Computed values

With DFT-r2SCAN, we obtain for KAg2YCl6 (R-3) (on the lattice of KAg2BiCl6) an avg. NN distance rNN of 2.727 Å and a mean bond length between the Y site and its 6 nearest neighbours of 2.661 Å.
Calculations on the silver bismuth sulfide AgBiS2 (No. 115) (lattice parameters set to AgInS2 values) with DFT-r2SCAN yield an avg. NN distance rNN of 2.472 Å and a mean bond length between the Bi site and its 4 nearest neighbours of 2.626 Å.
With DFT-r2SCAN, we obtain for CdAl2SeTe3 (No. 1) (ε = +3% along [010], all other strain components zero) an avg. NN distance rNN of 2.560 Å, a shortest center-to-vertex distance in the Te coordination polyhedron of 2.639 Å and a longest Te–neighbour distance in the first coordination sphere of 2.865 Å.
With HSE06+D3, we obtain for BiSeBr (No. 186) ((0001) in-plane biaxial strain of +2.25%, no out-of-plane cell relaxation) an avg. NN distance rNN of 2.924 Å, a shortest center-to-vertex distance in the Bi coordination polyhedron of 2.851 Å and a longest Bi–neighbour distance in the first coordination sphere of 3.070 Å.
Calculations on TiN (P-6m2) (on the lattice of MoN) with DFT-r2SCAN yield an avg. NN distance rNN of 2.179 Å and a mean bond length between the Ti site and its 6 nearest neighbours of 2.179 Å.
Calculations on the tungsten aluminum oxide WAlO4 (No. 12) (sheared by +3% between the [100] and [010] axes) with DFT-HSE06 yield an avg. NN distance rNN of 1.892 Å, a shortest center-to-vertex distance in the Al coordination polyhedron of 1.884 Å and a longest Al–neighbour distance in the first coordination sphere of 1.931 Å.
Calculations on Pb3Sn2SeTe4 (R-3m) (+1.6% biaxial strain in the (11-20) plane, other dimensions held) with DFT-HSE06 yield an avg. NN distance rNN of 3.187 Å, a shortest center-to-vertex distance in the Se coordination polyhedron of 3.131 Å and a longest Se–neighbour distance in the first coordination sphere of 3.175 Å.
With DFT-r2SCAN, we obtain for AuSn intermetallic (No. 139) an avg. NN distance rNN of 2.842 Å, a lattice parameter a of 4.027 Å, a c lattice constant of 5.684 Å and a mean bond length between the Sn site and its 10 nearest neighbours of 3.317 Å.
With r2SCAN+D3(BJ), we obtain for SiAsH (No. 156) (lattice parameters set to SiPH values) an avg. NN distance rNN of 1.757 Å and a mean bond length between the As site and its 3 nearest neighbours of 2.307 Å.
With DFT-r2SCAN, we obtain for Cu2In2S3Te (No. 5) (sheared by +1.2% between the [100] and [010] axes) an avg. NN distance rNN of 2.394 Å, a shortest center-to-vertex distance in the Cu coordination polyhedron of 2.309 Å and a longest Cu–neighbour distance in the first coordination sphere of 2.596 Å.
With DFT-r2SCAN, we obtain for Al4P2AsSb (P3m1) (on the lattice of Ga4P2AsSb) an avg. NN distance rNN of 2.418 Å and a mean bond length between the Al site and its 4 nearest neighbours of 2.463 Å.
With DFT-PBEsol, we obtain for ScIn2AlN4 (R3m) (+2% biaxial strain in the (0001) plane, other dimensions held) an avg. NN distance rNN of 2.238 Å, a shortest center-to-vertex distance in the Sc coordination polyhedron of 2.244 Å and a longest Sc–neighbour distance in the first coordination sphere of 2.254 Å.
Calculations on AuAsTe4 (No. 12) (ε = +1.5% along [100], all other strain components zero) with DFT-PBEsol yield an avg. NN distance rNN of 2.837 Å, a shortest center-to-vertex distance in the Au coordination polyhedron of 2.809 Å and a longest Au–neighbour distance in the first coordination sphere of 2.856 Å.
With DFT-PBEsol, we obtain for Ag2PbTiS2Se2 (C2) (on the lattice of Ag2PbSnS2Se2) an avg. NN distance rNN of 2.450 Å and a mean bond length between the Ti site and its 4 nearest neighbours of 2.353 Å.
Calculations on the indium aluminum nitride InAl2N3 (No. 119) ((001) in-plane biaxial strain of +1%, no out-of-plane cell relaxation) with DFT-r2SCAN yield an avg. NN distance rNN of 1.959 Å, a shortest center-to-vertex distance in the In coordination polyhedron of 2.148 Å and a longest In–neighbour distance in the first coordination sphere of 2.148 Å.
Calculations on InAlPBi (P2221) (on the lattice of InAlPSb) with DFT-r2SCAN yield an avg. NN distance rNN of 2.518 Å and a mean bond length between the Bi site and its 4 nearest neighbours of 2.732 Å.
Calculations on wurtzite BeSe (No. 186) (sheared by +4.5% between the [1-100] and [11-20] axes) with DFT-r2SCAN yield an avg. NN distance rNN of 2.218 Å, a shortest center-to-vertex distance in the Be coordination polyhedron of 2.218 Å and a longest Be–neighbour distance in the first coordination sphere of 2.256 Å.
Calculations on Zn2Si2P3Sb (No. 5) (lattice parameters set to Cd2Si2P3Sb values) with DFT-r2SCAN yield an avg. NN distance rNN of 2.398 Å and a mean bond length between the Zn site and its 4 nearest neighbours of 2.553 Å.
With DFT-r2SCAN, we obtain for Ga3NP2 (No. 186) (lattice parameters set to Al3NP2 values) an avg. NN distance rNN of 2.144 Å and an average first-shell bond length around the Ga site of 2.209 Å.
With DFT-r2SCAN, we obtain for CoPd2Si6 (P-3m1) (on the lattice of CoNi2Si6) an avg. NN distance rNN of 2.256 Å and a mean bond length between the Pd site and its 8 nearest neighbours of 2.355 Å.
With DFT-HSE06, we obtain for the lead tin sulfide PbSnS3 (No. 12) (lattice parameters set to BaSnS3 values) an avg. NN distance rNN of 2.549 Å and a mean bond length between the Pb site and its 9 nearest neighbours of 3.311 Å.
Calculations on InGaAlP3 (Pmm2) (on the lattice of InGaAlAs3) with DFT-r2SCAN yield an avg. NN distance rNN of 2.482 Å and a mean bond length between the P site and its 4 nearest neighbours of 2.520 Å.
Calculations on CaPtCN (No. 129) (lattice parameters set to CaNiCN values) with DFT-r2SCAN yield an avg. NN distance rNN of 1.756 Å and a mean bond length between the Pt site and its 4 nearest neighbours of 2.196 Å.
With r2SCAN+rVV10, we obtain for CoTeI (No. 59) (ε = +2.4% along [100], all other strain components zero) an avg. NN distance rNN of 2.570 Å, a shortest center-to-vertex distance in the I coordination polyhedron of 2.612 Å and a longest I–neighbour distance in the first coordination sphere of 2.612 Å.
Calculations on Ba3La (Pmm2) (on the lattice of Ba3Sr) with DFT-PBEsol yield an avg. NN distance rNN of 4.225 Å and a mean bond length between the La site and its 12 nearest neighbours of 4.293 Å.
With DFT-r2SCAN, we obtain for Ti3Cu4 intermetallic (No. 139) (ε = +1% along [001], all other strain components zero) an avg. NN distance rNN of 2.580 Å, a shortest center-to-vertex distance in the Cu coordination polyhedron of 2.540 Å and a longest Cu–neighbour distance in the first coordination sphere of 3.114 Å.
Calculations on As4Se4Br3Cl (No. 8) (lattice parameters set to Sb4Se4Br3Cl values) with r2SCAN+D3(BJ) yield an avg. NN distance rNN of 2.528 Å and a mean bond length between the As site and its 6 nearest neighbours of 2.801 Å.
Calculations on La2PtCu intermetallic (No. 38) ((100) in-plane biaxial strain of -3.6%, no out-of-plane cell relaxation) with DFT-r2SCAN yield an avg. NN distance rNN of 2.910 Å, a shortest center-to-vertex distance in the Cu coordination polyhedron of 2.815 Å and a longest Cu–neighbour distance in the first coordination sphere of 3.060 Å.
With DFT-r2SCAN, we obtain for TiNbCN (No. 164) (lattice parameters set to TiMoCN values) an avg. NN distance rNN of 2.143 Å and a mean bond length between the Nb site and its 6 nearest neighbours of 2.225 Å.
Calculations on Hf2Pd3Ag intermetallic (No. 99) (ε = +1% along [001], all other strain components zero) with DFT-r2SCAN yield an avg. NN distance rNN of 2.797 Å, a shortest center-to-vertex distance in the Hf coordination polyhedron of 2.746 Å and a longest Hf–neighbour distance in the first coordination sphere of 3.092 Å.
Calculations on CdI2-type ZrTe2 (ε = +4.5% along [1-100], all other strain components zero) with r2SCAN+D3(BJ) yield an avg. NN distance rNN of 2.911 Å, a shortest center-to-vertex distance in the Zr coordination polyhedron of 2.911 Å and a longest Zr–neighbour distance in the first coordination sphere of 2.943 Å.
Calculations on HfTa2NbC4 (Pmm2) (on the lattice of HfTa2VC4) with DFT-r2SCAN yield an avg. NN distance rNN of 2.206 Å and a mean bond length between the Nb site and its 6 nearest neighbours of 2.233 Å.